## homogeneous gas reaction in which ScBr3 and SiH2Cl2 swap ligands to yield ScBr2Cl and SiH2BrCl
transition-state theory with Eckart tunneling on CCSD(T)//ωB97X-D3(BJ) results
remark: not checked against measurements; its basis overbinds saddles with such heavy atoms, so the barrier is probably too low
log10(k∞/cm³ molecule⁻¹ s⁻¹) at 100 °C: -16.6
log10(k∞/cm³ molecule⁻¹ s⁻¹) at 200 °C: -16.2
log10(k∞/cm³ molecule⁻¹ s⁻¹) at 300 °C: -15.9
log10(k∞/cm³ molecule⁻¹ s⁻¹) at 400 °C: -15.7

## MoO2I2/SiH4 process for Mo, MoO2I2(g) + 2 SiH4(g) → Mo(s) + 2 SiO(g) + 3 H2(g) + 2 HI(g)
RPBE//rev-vdW-DF2 results
remark: this method missed its lab check, putting depositions too far uphill
electronic contribution to the reaction energy: 3.54 eV
reaction Gibbs energy at 200 °C with all gaseous species at partial pressures of 1 bar: 0.89 eV
reaction Gibbs energy at 300 °C with all gaseous species at partial pressures of 1 bar: 0.39 eV
reaction Gibbs energy at 400 °C with all gaseous species at partial pressures of 1 bar: -0.12 eV

## gas-phase EI fragmentation WHCl4 + e⁻ → [WHCl3]⁺ + Cl + 2e⁻
PBE0-D3(BJ)//ωB97X-D3(BJ) results
remark: not checked against measurements
thermodynamic threshold (T = 0 K): 11.16 eV

## Al(CH3)3Br* → Al(CH3)2Br* + CH3* on Al-terminated Al3Ti(110)
RPBE//rev-vdW-DF2 results
remark: this method puts whole depositions too far uphill; an adsorbate has partly split
reaction energy with each species adsorbed separately: -0.17 eV

## wurtzite GaN with Ca on 25% of the cation sites and Zr on 25% of the cation sites, stress-free, one quasi-random Ga24Ca12Zr12N48 cell
LDA results
remark: not checked against measurements
cell parameter a: 3.437 Å
lattice parameter c: 5.197 Å

## organosilicate glass (SiCOH) with one methyl group to three Si (modelled as Si30C10O55H30), one NH3 molecule, at one cell's lowest site, centred 2.8 Å from the nearest atom of the undisturbed glass, closest contact H to O 2.44 Å, at rest
r2SCAN+rVV10 results
remark: the glass is a bond-switching model
atoms-in-molecules (AIM) net molecular charge: 0.02 e
bond length (maximum over the molecule's bonds): 1.021 Å
maximum atomic displacement of the glass: 0.37 Å
ΔE_strain of the amorphous host: 0.02 eV

## pseudomorphic Ru on fcc Co(111)
PBEsol results
remark: the same calculation in r2SCAN+rVV10 missed its lab check on wetting
ΔE per atom for adding monolayer 1 from unstrained bulk metal (< 0 for wetting): 0.65 eV
energy change per atom on transferring metal from its unstrained bulk to monolayer 2: 0.69 eV
energy change per atom on transferring metal from its unstrained bulk to monolayer 3: 0.73 eV
change in surface energy on adding the first monolayer, relative to the bulk metal: 2.00 J m⁻²
per-atom atomization energy of the first adsorbed monolayer, to free atoms and the bare substrate: 7.12 eV
overlayer-to-subsurface energy difference per atom, E_sub − E_surf, for the first ML capped by one substrate layer: 0.17 eV

## Al2 Cu1 (101) (I4/mcm), outer planes as cut: Al/Al/Cu/Al at depths of 0.0/1.2/1.5/1.9 Å, axes: 6.0 × 6.0 × 4.9 Å
r2SCAN+rVV10//rev-vdW-DF2 results
remark: not checked against measurements; in this method the crystal is unstable against its neighbouring phases
γ_surf (at mid-range chemical potentials): 1.29 J m⁻²

## amorphous phase of InGaZnO4 (3 K/ps quench), In atom (bonded to 6 O; to 5 O without the defect; 2.53 Å from the defect) at interstitial H (charge -1; as a hydroxyl; nearest metals In at 2.3 Å, Ga at 2.5 Å, In at 2.5 Å, Ga at 2.8 Å and Zn at 3.0 Å)
r2SCAN results
remark: not checked against measurements; a learned potential made the glass; metals trap two of the electrons, and in HSE06 such forms are almost never as stable as charge +1; without the cell's charged background, about 0.2 eV higher per unit of positive charge; with the core hole its sign may differ
ΔEB(In 1s, initial state) with respect to the pristine-film In average: 0.17 eV
In 1s binding energy shift in the initial-state approximation, relative to the same atom without the defect: 0.22 eV

## the gas-phase ion-pair formation e⁻ + TiHCl2 → TiHCl⁺ + Cl⁻ + e⁻
ωB97M-V//ωB97X-D3(BJ) results
remark: not checked against measurements
thermodynamic threshold (T = 0 K): 8.81 eV

## non-crystalline HfO2 with 6.7 surface OH groups per square nanometer, reaction MeSO3H → O3SMe* + H* (by O-H scission; MeSO3H = methanesulfonic acid), surface cell area 1.19 nm², p = 10 Pa
transition-state theory on r2SCAN+rVV10 results
remark: this method missed its lab check on sticking probabilities; no saddle was found; one patch of a glass that a learned potential made; the product can fall back, so it assumes a further step that takes 1 s
base-10 logarithm of the per-site net rate in s⁻¹ at 150 °C, assuming no competing reactions: 4.4
base-10 logarithm of the per-site net rate in s⁻¹ at 250 °C, assuming no competing reactions: 4.4
base-10 logarithm of the per-site net rate in s⁻¹ at 350 °C, assuming no competing reactions: 2.7
base-10 logarithm of the per-site net rate in s⁻¹ at 450 °C, assuming no competing reactions: 0.4

## bare Ru(0001) surface, reaction Hf(NMe2)4 → C8H23HfN4* + H* (by C-H scission; Hf(NMe2)4 = tetrakis(dimethylamido)hafnium) at a full inhibitor layer of N,N-dimethylaniline (bound by PhNMe2 → C8H10N* + ½ H2; 1.9 per nm²), surface cell area 1.57 nm², p = 10 Pa
transition-state theory on r2SCAN+rVV10 results
remark: not checked against measurements; the inhibitors move aside, over an unknown barrier; with estimated vibrations
Arrhenius activation energy at 250 °C, relative to the adsorbed state: 1.25 eV
log10(A / s⁻¹) for the reaction from the adsorbed state at 250 °C: 8.6
decadic logarithm of the rate coefficient in s⁻¹ for reaction out of the adsorbed state at 250 °C: -3.4
log10 of the back-reaction rate constant in s⁻¹ at 250 °C: 8.4
base-10 logarithm of the reactive sticking coefficient, 250 °C: -14.6

## bixbyite-phase Y2O3(111) after hydroxylation, with 3.1 OH/nm² in bridging positions, surface O atom (bonded to 3 Y; 0.6 Å below the surface's top heavy atom; one of 9 alike)
r2SCAN ΔSCF on r2SCAN+rVV10 geometries results
remark: its lab check passed, but had no case like this
O 1s BE (vs. E_vac, one-point calibration to experiment): 532.53 eV
O 1s core-level shift with respect to the substrate line: -0.36 eV
initial-state contribution to the substrate-referenced oxygen 1s binding-energy shift: -0.49 eV
final-state term of ΔEB(O 1s) relative to the substrate peak: 0.13 eV

## bare W(110) surface, reaction Hf(MeCp)2Me(OMe) → Hf(MeCp)2(OMe)* + Me* (Hf(MeCp)2Me(OMe) = methoxo(methyl)bis(methylcyclopentadienyl)hafnium) at a full inhibitor layer of acetylacetone (enol) (bound by Hacac → C5H7O2* + ½ H2; 2.7 per nm²), less one molecule per cell,, surface cell area 1.48 nm², p = 10 Pa
transition-state theory on r2SCAN+rVV10 results
remark: not checked against measurements; no saddle was found; the product can fall back, so it assumes a further step that takes 1 s; the products lie above the transition state; with estimated vibrations
base-10 logarithm of the per-site net rate in s⁻¹ at 150 °C, assuming no competing reactions: -14.2
base-10 logarithm of the per-site net rate in s⁻¹ at 250 °C, assuming no competing reactions: -11.6
base-10 logarithm of the per-site net rate in s⁻¹ at 350 °C, assuming no competing reactions: -11.8

## carbon-doped oxide (SiCOH) with two CH3 for every three Si (amorphous Si27C18O45H54 model), reaction Si-O + NH3 → Si-NH2 + H-O of one molecule with one Si-O bond, product of attack on a representative 1.61 Å Si–O bond, attacked Si initially coordinated by 4 O, leaving O by 2 Si at 139° to that bond
r2SCAN+rVV10 results
remark: the glass is a bond-switching model
distance of the departing oxygen atom from the attacked silicon atom: 4.07 Å
distance from the molecule-derived N to the attacked Si site: 1.70 Å
distance between the N of the molecule and the transferred H: 1.93 Å
distance between the leaving O and the transferred H: 0.98 Å

## V_O in a-Ga2O3, number of atoms: 180, sample index: 7
HSE06 + transition-state theory with r2SCAN prefactors results
remark: a learned potential made the glass; not checked against measurements; corrected for the glass's own relaxation
activation energy Ea for diffusion of the defect with charge +2 between 100 and 400 °C: 1.55 eV
log10 of the pre-exponential factor of the diffusion coefficient in cm²/s, q = +2, from 100 to 400 °C: -1.0

## a-In-Zn-O (cation ratio In:Zn = 1:3), O atom (bonded to 4 Zn; 2.65 Å from the defect) at interstitial H (charge +1; as a hydroxyl; nearest metals Zn at 2.3 Å, Zn at 2.4 Å, Zn at 2.4 Å, Zn at 2.6 Å and Zn at 2.6 Å)
r2SCAN results
remark: such values missed their lab check; a learned potential made the glass
electric quadrupole coupling constant C_Q of the O-17 nucleus: 3.89 MHz
asymmetry parameter η of the electric field gradient tensor: 0.48

## SiH2OC(CF3)(CHC(CF3)(O)) on Cu(111)
optB88-vdW//rev-vdW-DF2 results
remark: the same calculation in rev-vdW-DF2 missed its lab check; some starts fell apart, so it may be short-lived
formation energy relative to H2O(g), CH4(g), SiH4(g), HF(g) and H2(g): 8.18 eV

## transition state for gas-phase ligand exchange between MoI4 and Si2H6 to give MoHI3 and SiH3SiH2I, triplet pathway
ωB97X-V results
length of the Mo-I bond being cleaved: 2.84 Å
breaking-bond Mo-I MBO: 0.74
length of the Si-H bond being cleaved: 1.66 Å
breaking-bond Si-H MBO: 0.46
Mo-H distance (forming bond): 1.79 Å
Mayer bond order of the forming Mo-H bond: 0.44

## gaseous SnCl4(PH3)⁺, doublet, in loosely held pieces, cation of: tetrachloro(phosphine)tin
ωB97X-D3(BJ) results
remark: DFT may falsely share the charge between the ion's pieces
shortest d(Sn–Cl): 2.244 Å
Sn–P distance: 3.841 Å

## SiH3 adlayer on Si-terminated TaSi2(10-12), lateral cell area: 1.53 nm²
rev-vdW-DF2 results
remark: at best metastable in rev-vdW-DF2
work function at a coverage of 6.5 per nm²: 4.52 eV
mean net charge per adsorbate from Bader analysis, coverage 6.5 per nm²: -0.21 e

## β-Si3N4, Si_{N}, charge +2, spin 1/2, on the N site with 3 Si at a mean 1.73 Å, about C1 symmetry, nucleus: Si with 3 N at 1.70 to 1.72 Å and 1 Si at 2.22 Å, 2.22 Å from the atom with the most spin
HSE06 results
remark: the isotropic part lacks core polarization
isotropic hyperfine constant a(²⁹Si): -19.8 MHz
axial component b of the ²⁹Si hyperfine tensor (A∥ = a + 2b): -5.17 MHz

## Al3V (I4/mmm), jump of one host V atom into a neighboring V vacancy, 3.75 Å jump with fractional vector -1, 0, 0, D022 structure
RPBE + a wind-force scattering model results
remark: the same calculation in r2SCAN missed its lab check; the scattering model may not suit this case; may be far off, as the crystal has few carriers; rough, as the atom's moment jumps along the path; the functionals differ widely; not relaxed in its magnetic state; its sign is often wrong in transition metals
wind effective valence times resistivity, K, with the current parallel to the atomic jump (negative sign for a wind force along the electron flow): -544 μΩ·cm

## Co on Mo's site in free-standing monolayer 2H-MoSe2
rev-vdW-DF2 results
remark: such values missed their lab check
charge-state transition level (+/2+) referenced to the VBM: -0.55 eV
charge-state transition level (+/2+) under the CBM: 2.04 eV
absolute (+2/+1) transition level (vacuum level = 0): -6.08 eV
charge-state transition level (0/+) referenced to the VBM: 0.32 eV
charge-state transition level (0/+) under the CBM: 1.18 eV
absolute (+1/0) transition level (vacuum level = 0): -5.22 eV